Computed values

- amorphous In-Ga oxide (In:Ga = 1:5), O atom (neighbours Ga at 1.89 Å (which has 4 O), Ga at 1.95 Å (5 O), In at 2.31 Å (6 O), In at 2.57 Å (6 O)), defect-free, quenched sample 7, 1 eV broadening, energy scale calibrated to ZnO's measured peak: r2SCAN with half a core hole (remark: not checked against measurements; a learned potential made the glass) peak absorption cross section at the oxygen K edge (1st peak out of 3) 1.15 Mb, σ_peak (O K-edge, 2nd of 3 peaks) 0.94 Mb, σ_abs at the 3rd of 3 O K-edge peaks 0.46 Mb